Compound, Symmetry, System, Method, Remark, Result
monoclinic HfO2, P21/c, "La on Hf's site, charge -1", r2SCAN meta-GGA, -, "Bader charge of O (one atom 2.2 Å from the defect's centre) -1.29 e; Bader charge of O (mean over 2 atoms 2.3 Å from the defect's centre) -1.31 e; Bader charge of O (mean over 3 atoms 2.4 Å from the defect's centre, the lower in value of 2 sorts there) -1.35 e; Bader charge of O (one atom 2.4 Å from the defect's centre, the higher in value of 2 sorts there) -1.29 e; Bader charge of Hf (one atom 3.4 Å from the defect's centre) 2.63 e; Bader charge of Hf (mean over 5 atoms 3.5 Å from the defect's centre) 2.64 e"
bixbyite In2O3, -, "Si_{In} center, charge +1, on the In site with 6 O at 2.18 Å, atom: O with 1 Si at 1.86 Å and 3 In at 2.22 to 2.31 Å, 1.9 Å from the defect", r2SCAN meta-GGA, -, Bader charge of O (ground state) -1.40 e; change in the Bader charge of O (from the perfect crystal) -0.11 e
"hydroxylated α-Al2O3(0001), with 15.3 bridging OH per nm²", -, "O atom (in a molecule with no bond to the surface; bonded to H and C; accepting an H bond from O, donating an H bond to O) of intact adsorbed hexafluoroacetylacetone (enol), coverage 0.73 per nm²", r²SCAN on r²SCAN+rVV10 geometries, "at best metastable, as a reacted form is lower", Bader charge of O (ground state) -1.20 e
α-cristobalite SiO2(101) surface with 4.9 single silanol groups per nm², -, "surface O atom (bonded to H and Si, and to Hf of the adsorbate; level with the adsorbate-free surface's top heavy atom) beside the adsorbed product of the step O-Hf(C5H5)(NMe2)2* + NH3 → O-Hf(NH2)(NMe2)2* + CpH (earlier: HfCp(NMe2)3 binds at O-H and loses NMe2 as HNMe2), θ = 0.61 nm⁻²", r²SCAN on r²SCAN+rVV10 geometries, the product may have lower forms, "Bader charge of O (ground state) -1.49 e; Bader charge of O (with the core hole, counting its charge) -0.92 e"
monoclinic Ga2O3, -, "Ga_{i}–Mg_{Ga} center, charge +2, on the Ga site with 4 O at 1.84 to 1.87 Å and the Ga site with 6 O at 1.94 to 2.07 Å, atom: O with 3 Ga at 1.88 to 2.03 Å and 1 Mg at 1.98 Å, 2.0 Å from the defect", r2SCAN meta-GGA, -, Bader charge of O (ground state) -1.36 e; change in the Bader charge of O (from the perfect crystal) -0.05 e
rutile SnO2, -, "O_{i} center, defect charge of 0", r2SCAN meta-GGA, -, Bader charge of O (one atom 3.6 Å from the defect's centre) -1.27 e; Bader charge of O (one atom 4.0 Å from the defect's centre) -1.28 e; Bader charge of O (one atom 4.7 Å from the defect's centre) -1.28 e
amorphous InGaZnO4 surface at a coverage of 6.9 OH per nm², -, "surface O atom (bonded to 2 Zn, and to Si of the adsorbate; accepting an H bond from O; 0.8 Å below the adsorbate-free surface's top heavy atom) beside intact adsorbed SiF4, θ = 0.86 nm⁻²", r²SCAN on r²SCAN+rVV10 geometries, "one small patch, and a learned potential made the glass; the surface is metastable, as it has a lower form; a bond of the surface opens", "Bader charge of O (ground state) -1.46 e; Bader charge of O (with the core hole, counting its charge) -0.87 e"
cubic Y2O3, Ia-3, "F on O's site next to a vacancy of Y, charge -2, on the Y site with 6 O at 2.28 Å", r2SCAN meta-GGA, -, Bader charge of O (one atom 2.6 Å from the defect's centre) -1.42 e; Bader charge of O (one atom 2.7 Å from the defect's centre) -1.42 e; Bader charge of Y (one atom 2.7 Å from the defect's centre) 2.21 e; Bader charge of Y (one atom 2.8 Å from the defect's centre) 2.19 e; Bader charge of Y (one atom 3.0 Å from the defect's centre) 2.20 e; Bader charge of O (mean over 2 atoms 3.1 Å from the defect's centre) -1.42 e
Mo(110)/a-Al2O3/Mo(110) stack with 6.2 extra O atoms per nm², -, O atom (bonded to 3 Al at 1.74 to 1.92 Å; 3.1 Å from the defect's centre; 3.5 Å into the amorphous Al2O3 from the electrode's outer plane) at interstitial N (1.3 Å outside the electrode's outer plane) in a stack, r2SCAN meta-GGA, "one small model of the interface; the stack has a lower, rebuilt form; includes a wider rearrangement of the stack", Bader charge of O (ground state) -1.72 e; gain of electrons on the atom with a core hole (in the bands within about 1 eV of the Fermi level) 0.00
rutile GeO2, P42/mnm, "Si on Ge's site, charge 0, atom: O with 1 Si at 1.85 Å and 2 Ge at 1.90 Å, 1.8 Å from the defect", r2SCAN meta-GGA, -, Bader charge of O (ground state) -1.39 e; change in the Bader charge of O (from the perfect crystal) -0.10 e
AlN, -, "V_{N}–O_{N} center, charge 0, atom: O with 4 Al at 1.83 to 2.10 Å, part of the defect", r2SCAN meta-GGA, -, Bader charge of O (ground state) -1.78 e
"Mo(110), with half a layer of O in threefold hollows (2×1)", -, "surface O atom (bonded to 3 Mo, and to Al of the adsorbate; 0.1 Å above the adsorbate-free surface's top heavy atom) beside intact adsorbed AlEt3, coverage 0.89 per nm²", r²SCAN on r²SCAN+rVV10 geometries, "at best metastable, as a reacted form is lower", "Bader charge of O (ground state) -1.32 e; Bader charge of O (with the core hole, counting its charge) -0.87 e"
clean Rh(111) surface, -, "O atom (bonded to 2 H, and to Rh of the surface) of intact adsorbed H2O, θ = 1.01 nm⁻²", r²SCAN on r²SCAN+rVV10 geometries, -, "Bader charge of O (ground state) -1.23 e; Bader charge of O (with the core hole, counting its charge) -0.99 e; adsorbate's gain of Bader electrons with the core hole (which overstates the charge transfer) 0.50"
hydroxylated m-ZrO2(-111) slab with 4.5 bridge-bonded OH per nm² of surface, -, "O atom (in C6H18N3O3Zr; bonded to 2 O) of the adsorbed product of the step O-Zr(NMe2)3* + O3 → O-Zr(NMe2)2(NMeCH2-OOOH)* (earlier: Zr(NMe2)4 binds at O-H and loses NMe2 as HNMe2), θ = 0.75 nm⁻²", r²SCAN on r²SCAN+rVV10 geometries, the product may have lower forms, Bader charge of O (ground state) -0.06 e
A-type La2O3, -, "H_{i} center, defect charge of -1", r2SCAN meta-GGA, -, Bader charge of O (mean over 6 atoms 2.6 Å from the defect's centre) -1.36 e; Bader charge of La (mean over 6 atoms 2.7 Å from the defect's centre) 2.07 e; Bader charge of O (mean over 2 atoms 3.0 Å from the defect's centre) -1.44 e; Bader charge of O (mean over 2 atoms 4.6 Å from the defect's centre) -1.37 e; Bader charge of La (mean over 6 atoms 4.9 Å from the defect's centre) 2.08 e
ZnO, -, "Sn_{Zn} center, defect charge of +2", r2SCAN meta-GGA, -, Bader charge of O (mean over 4 atoms 2.0 Å from the defect's centre) -1.26 e; Bader charge of O (one atom 3.1 Å from the defect's centre) -1.28 e; Bader charge of Zn (mean over 10 atoms 3.3 Å from the defect's centre) 1.28 e
TiN(001)/HfO2(010)/TiN(001) heterostructure with HfO2 in the monoclinic phase, -, O atom (bonded to 3 Hf at 2.04 to 2.16 Å; 3.1 Å from the defect's centre; 4.4 Å into the monoclinic HfO2(010) from the electrode's outer plane) at N on O's site (2.1 Å into the monoclinic HfO2(010) from the electrode's outer plane) in a stack, r2SCAN meta-GGA, "one small model of the interface; the stack has a lower, rebuilt form; includes a wider rearrangement of the stack; atoms move off their sites", Bader charge of O (ground state) -1.36 e; gain of electrons on the atom with a core hole (in the bands within about 1 eV of the Fermi level) 0.00
clean Ru(0001) surface, -, "O atom (in CH2O; bonded to C, and to 2 Ru of the surface) of the adsorbed product of the step OMe* → H2C=O* + H* (earlier: OMe is adsorbed alone), θ = 0.99 nm⁻²", r²SCAN on r²SCAN+rVV10 geometries, the product may have lower forms, "Bader charge of O (ground state) -1.01 e; Bader charge of O (with the core hole, counting its charge) -0.70 e; adsorbate's gain of Bader electrons with the core hole (which overstates the charge transfer) 0.74"
(111) surface of iridium with 25% of its fcc hollows occupied by oxygen in a 2×2 superstructure, -, "O atom (bonded to 3 Ir of the surface) of reacted O3 (split into O2 (on Ir) and O (on Ir)), θ = 0.98 nm⁻²", r²SCAN on r²SCAN+rVV10 geometries, other products may be lower, "Bader charge of O (ground state) -0.74 e; Bader charge of O (with the core hole, counting its charge) -0.60 e; adsorbate's gain of Bader electrons with the core hole (which overstates the charge transfer) 0.87"
ordered Hf0.5Zr0.5O2, Pc, "O_{i} center, polar orthorhombic phase, Hf and Zr in alternate (001) planes, charge 0, on the O site with 2 Zr at 2.04 to 2.16 Å and 1 Hf at 2.13 Å, atom: O with 1 O at 1.46 Å, 2 Zr at 2.08 to 2.13 Å and 1 Hf at 2.73 Å, bonded to the defect's own O", r2SCAN meta-GGA, -, Bader charge of O (ground state) -0.71 e; change in the Bader charge of O (from the perfect crystal) 0.61 e
β-Si3N4(0001) with 6.0 NH2 and 6.0 NH per nm², -, "O atom (in C8H11O2Si; bonded to C and Si; one of 2 alike) of the adsorbed product of the step N-H* + SiPh(OMe)3 → N-SiPh(OMe)2* + MeOH, coverage 0.67 per nm²", r²SCAN on r²SCAN+rVV10 geometries, the product may have lower forms, "Bader charge of O (ground state) -1.39 e; Bader charge of O (with the core hole, counting its charge) -0.78 e; adsorbate's gain of Bader electrons with the core hole (which overstates the charge transfer) 0.11; range of the initial-state O 1s shifts over the like atoms (highest less lowest) 0.26 eV"
single O atom inserted into amorphous W2C, -, "in one cell, at the most stable site, with nearby atoms W 2.07, W 2.08, W 2.12, W 2.14, W 2.19 Å away", r2SCAN meta-GGA, a learned potential made the glass, Bader charge of O -1.28 e; rough partial volume of O 8.0 Å³; largest displacement of a host atom (one of W) 0.38 Å
clean Co(0001) surface, -, "O atom (bonded to H and C; donating an H bond to O) of intact adsorbed acetylacetone (enol), θ = 1.19 nm⁻²", r²SCAN on r²SCAN+rVV10 geometries, -, "Bader charge of O (ground state) -1.19 e; Bader charge of O (with the core hole, counting its charge) -0.78 e; adsorbate's gain of Bader electrons with the core hole (which overstates the charge transfer) 0.72"
"bare, unpassivated (100) MgO", -, "surface O atom (bonded to 5 Mg, and to C of the adsorbate; 0.1 Å above the adsorbate-free surface's top heavy atom) beside intact adsorbed CF2, θ = 0.71 nm⁻²", r²SCAN on r²SCAN+rVV10 geometries, "at best metastable, as a reacted form is lower", "Bader charge of O (ground state) -1.45 e; Bader charge of O (with the core hole, counting its charge) -0.84 e"
gaseous ethylene glycol, -, "O atom (bonded to H and C; O-C 1.43 Å), molecule in vacuo", r²SCAN on r²SCAN+rVV10 geometries, -, "Bader charge of O (ground state) -1.17 e; Bader charge of O (with the core hole, counting its charge) -0.67 e"
bare CoSi2(111) slab whose topmost trilayer is Si–Co–Si, -, "O atom (bonded to S, and to Si of the surface; one of 2 alike) of intact adsorbed SO2, θ = 0.91 nm⁻²", r²SCAN on r²SCAN+rVV10 geometries, -, "Bader charge of O (ground state) -1.32 e; Bader charge of O (with the core hole, counting its charge) -0.83 e; adsorbate's gain of Bader electrons with the core hole (which overstates the charge transfer) 0.60"
alpha-BeO, -, "V_{O}–V_{Be} center, defect charge of 0", r2SCAN meta-GGA, -, Bader charge of O (mean over 3 atoms 2.2 Å from the defect's centre) -1.69 e; Bader charge of Be (mean over 2 atoms 2.4 Å from the defect's centre) 1.71 e; Bader charge of Be (one atom 2.5 Å from the defect's centre) 1.71 e; Bader charge of Be (one atom 2.6 Å from the defect's centre) 1.72 e; Bader charge of Be (mean over 4 atoms 2.8 Å from the defect's centre) 1.72 e; Bader charge of Be (mean over 2 atoms 3.1 Å from the defect's centre) 1.72 e
amorphous Al2O3 film with TiN(001) top and bottom electrodes and 5.2 × 10¹⁴ cm⁻² of extra oxygen, -, O atom (bonded to 1 Al at 1.81 Å and 2 Ti at 1.88 to 1.97 Å; 3.0 Å from the defect's centre; 1.8 Å into the amorphous Al2O3 from the electrode's outer plane) at interstitial O (2.1 Å into the amorphous Al2O3 from the electrode's outer plane) in a stack, r2SCAN meta-GGA, "one small model of the interface; the stack has a lower, rebuilt form; includes a wider rearrangement of the stack; atoms move off their sites", Bader charge of O (ground state) -1.35 e; gain of electrons on the atom with a core hole (in the bands within about 1 eV of the Fermi level) 0.00
"bare, unpassivated (100) TiN", -, "O atom (bonded to H and C, and to Ti of the surface; donating an H bond to O) of intact adsorbed hexafluoroacetylacetone (enol), θ = 0.86 nm⁻²", r²SCAN on r²SCAN+rVV10 geometries, "at best metastable, as a reacted form is lower", "Bader charge of O (ground state) -1.19 e; Bader charge of O (with the core hole, counting its charge) -0.77 e; adsorbate's gain of Bader electrons with the core hole (which overstates the charge transfer) 0.48"
ScAl, Pm-3m, "O trapped at a vacancy of Sc, O next to 2 Al and 3 Sc", r2SCAN meta-GGA, -, Bader charge of O -1.74 e; Bader volume of O 13.3 Å³
W(110)/a-Al2O3/W(110) stack with 6.2 extra O atoms per nm², -, O atom (bonded to 3 Al at 1.85 to 2.10 Å and 1 W at 2.11 Å; 2.1 Å into the amorphous Al2O3 from the electrode's outer plane) in a stack, r2SCAN meta-GGA, "one small model of the interface; the stack has a lower, rebuilt form", Bader charge of O (ground state) -1.63 e; gain of electrons on the atom with a core hole (in the bands within about 1 eV of the Fermi level) -0.01
"bare, unpassivated (110) RuAl", -, "O atom (in CO; bonded to C) of reacted tricarbonyl(2,3-dimethylbutadiene)ruthenium (split into C8H10O2Ru (on Al and Ru) and CO (on Ru)), θ = 1.00 nm⁻²", r²SCAN on r²SCAN+rVV10 geometries, other products may be lower, "Bader charge of O (ground state) -1.15 e; Bader charge of O (with the core hole, counting its charge) -0.75 e; adsorbate's gain of Bader electrons with the core hole (which overstates the charge transfer) 0.96"